Simulation summary

Sr$_3$HfSn$_2$O$_9$ (P4/mmm) / DFT-r2SCAN (remark: doubtful: it includes the strain energy of another functional's geometry) / formation energy: -2.9 eV/atom
InMnZrF$_7$ (Cmcm) / PBE+U / formation energy: -3.4 eV/atom
ordered SnS$_{0.25}$Se$_{0.5}$Te$_{0.25}$ (Pmmm) / DFT-PBEsol / formation energy: -0.4 eV/atom
ordered Al$_{0.75}$Ga$_{0.25}$As (P3m1) / MACE-MPA-0 (machine-learned potential) / formation energy: -0.5 eV/atom
Y$_2$PdInGe$_4$ (P4/mmm) / DFT-PBE / formation energy: -0.5 eV/atom
CoBiSbTe$_4$, 2D sheet / DFT-PBE / formation energy: 0.0 eV/atom
HfZrCrN3 (P3m1) / WC (remark: doubtful: it includes the strain energy of another functional's geometry) / formation energy: -1.4 eV/atom
HfSnS$_4$ (Cm) / DFT-r2SCAN / formation energy: -1.0 eV/atom
Hf3Co3Ge2Si (P-6) / SevenNet-l3i5 (machine-learned potential) / formation energy: -0.7 eV/atom
TaHf$_2$C$_3$ (P$\bar{3}$m1) / DFT-PBEsol / formation energy: -0.9 eV/atom
Y$_2$Sc$_5$N$_7$ (R$\bar{3}$m) / DFT (LDA) / formation energy: -2.2 eV/atom
TeSe (F$\bar{4}$3m) / optB88-vdW (remark: doubtful: it includes the strain energy of another functional's geometry) / formation energy: 0.5 eV/atom